First-principles data

Task: estimate the RPBE on r2SCAN geometries result for Ir_Ru in a-Ru46W28N26 (mean of the per-site values) (remark: not checked against measurements; a learned potential made the glass; only 2 sites gave a value; sites were chosen for an easy hop of the host's atom).
Answer: attractive interaction energy with a neighbouring Ru vacancy (negative if repulsive) 0.01 eV

Task: estimate the rev-vdW-DF2 result for O2 adsorbed on Rh(111) precovered with 2.0 CH2CHCH2 per nm² (1.01 nm² cell) (remark: this method missed its lab check on clean surfaces).
Answer: adsorption energy E_ads (negative = bound) -1.85 eV

Task: estimate the r2SCAN+rVV10 result for the band of the skeletal bend at CH bonded to two C and Ru (mixed with the bend of CH bonded to two C and Ru; skeletal bend at Ru bonded to five C and two O; the higher in wavenumber of 2 such; one mode per cell) at the reacting site after the step O-H* + RuCp2 → O-Ru(C5H5)* + CpH on Q³ α-cristobalite SiO2(101) surface (4.9 SiOH nm⁻²) (cell area 1.6 nm²) (remark: such values missed their lab check in r2SCAN+rVV10; the product may have lower forms).
Answer: wave number (harmonic) 824 1/cm

Task: estimate the r2SCAN+rVV10 result for the etch step (*Ge)SiHF2 + H2O(g) → *GeH + SiHF2(OH)(g) (H2O breaking the last Si-Ge back bond) on H-terminated Ge(111) (one H per surface Ge atom) (1.25 nm² surface cell).
Answer: Si-O distance at the transition state (a bond that the reaction forms) 1.78 Å, Ge-H distance at the transition state (a bond that the reaction forms) 2.20 Å, scissile O–H bond length in the transition structure 1.02 Å and scissile Si–Ge bond length in the transition structure 3.03 Å

Task: estimate the ωB97M-V/SMD//B3LYP-D4 result for the aqueous oxidation of the Si-Si bond of SiF-Si under the dimer of a nine-atom cage cut from Si(100) and capped with H (a cluster model of silicon) by HO2⁻ (3 more waters included explicitly, 1 mol dm⁻³ etchant, oxidation proceeds stepwise) (remark: this method missed its lab check).
Answer: gas-phase electronic contribution to the activation free energy at 25 °C -111.1 kJ/mol, implicit solvation term in ΔG‡ (25 °C) 78.0 kJ/mol, zero-point correction to the Gibbs free energy barrier at 25 °C 3.6 kJ/mol, thermal enthalpy contribution to the Gibbs free energy of activation at 25 °C 3.9 kJ/mol and −TΔ‡S (25 °C) 46.7 kJ/mol

Q: What does r²SCAN give for Os_Au at the ISF on the (111) plane in gold [Fm-3m] (remark: not checked against measurements)?
A: The E_seg at the site nearest the fault plane, negative for binding is 0.117 eV and the segregation energy at the lowest-energy site near the fault (negative = bound) is 0.010 eV.

Q: What does ωB97M-V//ωB97X-D3(BJ) give for the gas-phase dissociative ionization e⁻ + Co(MeCp)(CO)2 → Co(MeCp)(CO) + CO⁺ + 2 e⁻ (remark: not checked against measurements; the double hybrid and the other functionals disagree)?
A: The reaction threshold energy from thermochemistry at 0 K is 15.37 eV.

Task: estimate the r2SCAN+rVV10 result for a 3-layer stack of H-MoTe2 in AbA BcB CaC stacking (stacking listed bottom to top, anions in uppercase, under an out-of-plane electric field D/ε0, positive pointing up, fixed atomic positions) (remark: not checked against measurements).
Answer: calculated bandgap at an external field of 2 V/nm 0.739 eV

Q: What does LDA give for AbA-BcB-CbC-BaB-stacked 4-layer MoS2 (stacking listed bottom to top, anions in uppercase) (remark: not checked against measurements; the LDA lacks long-range dispersion)?
A: The areal binding energy per interlayer interface is 12.72 meV/Å².

Q: What does r2SCAN+rVV10 give for a free-standing (101) film of 5 cation layers cut from tetragonal (P42/nmc) HfO2 (indexed on a 3.6 × 3.6 × 5.2 Å cell, with 3 NH3 taken up on each face per 45 Å² cell) (remark: not checked against measurements; it may have no barrier to the lower form; only metastable)?
A: The layer-averaged cation Bader charge (cation layer 1 from the surface, mean of top and bottom) is 2.64 e, the layer-averaged cation Bader charge (cation layer 2 from the surface, mean of top and bottom) is 2.66 e and the layer-averaged cation Bader charge (cation layer 3 from the surface, mean of top and bottom) is 2.67 e.

Task: estimate the HSE06 ΔSCF on r2SCAN+rVV10 geometries result for a C atom (in CH5GaN; bonded to 3 H and Ga) of the adsorbed product of the step N-GaMe2* + NH3 → N-GaMe(NH2)* + CH4 (earlier: GaMe3 binds at N-H and loses Me as CH4) on Si3N4(0001) (β phase, NH2: 6.0 nm⁻², NH: 6.0 nm⁻²) (adsorbate coverage of 0.67 per nm²) (remark: not checked against measurements; the product may have lower forms).
Answer: ΔBE(C 1s) vs. C bonded to 3 H and Ga in GaMe3(g) -1.71 eV

Task: estimate the ωB97X-D3(BJ) result for a gas-phase MoO2I2 + BH3 → MoH(O)(BH2O)I2 addition intermediate (singlet spin state, old bonds retained alongside the new).
Answer: S_rel (298 K, 1 bar, separated reactants as zero) -147.0 J/(mol K), length of the additional Mo-B bond between the two reactants 2.39 Å, bond order (Mayer) of the additional Mo···B bonding interaction between the reactants 0.27 and q_Hirshfeld (first reactant fragment) 0.10 e

Q: What does PBEsol + Boltzmann transport give for LuPdAl [P-62m] (remark: the same calculation in r2SCAN missed its lab check; the lattice has imaginary phonons at 295 K in one or more functionals)?
A: The electron-phonon resistivity at 673 K along [100] is 95.6 μΩ cm, the electrical resistivity due to phonon scattering at 673 K, current along c is 40.3 μΩ cm and the average electrical resistivity over crystal directions at 673 K, phonon scattering only is 65.6 μΩ cm.

Task: estimate the PBEsol + Boltzmann transport result for hydrogen adsorption system on bcc molybdenum (100) with one adsorbed atom per cell (surface unit cell of area 159 Å²) (remark: the same calculation in r2SCAN missed its lab check; the bare face reconstructs in this cell).
Answer: surface diffuseness 1 − p (0 = fully specular) 0.658, one surface's contribution to (ρ − ρ0)d in a thick film 8.06 μΩ cm nm, diffuse surface scattering cross section per defect 5.8 Å² and Δ(ρt) relative to the clean surface, per defect per nm² 0.72 μΩ cm nm

Task: estimate the r²SCAN result for Sr_Ga in wurtzite gallium nitride [P6_3mc] (energetically preferred configuration in each charge state) (remark: not checked against measurements).
Answer: E(-1/0) - E_VBM 0.40 eV, pressure coefficient of the (0/-1) charge transition level with respect to the valence band edge 2 meV/GPa and pressure coefficient of EC − ε(0/-1) 34 meV/GPa

Q: What does PW6B95-D3(BJ)//ωB97X-D3(BJ) give for the addition channel of the gas-phase WOCl4 + BH3 reaction leading to WH(BH2O)Cl4 (remark: not checked against measurements)?
A: The TS enthalpy at 298 K relative to separated reactants (singlet pathway, step 2 of 2) is -22.0 kJ/mol.